{"formula": "Sr2FeMoO6", "sg": "I4/m", "case": "(100) surface, 11.0 Å film", "xc": "LDA", "work function [eV]": 4.34}
{"formula": "rhombohedral Co₂RuLa", "sg": "R3m, No. 160", "case": "(11-20)-oriented surface, d_slab = 4.1 Å", "xc": "AM05", "work function [eV]": 3.37}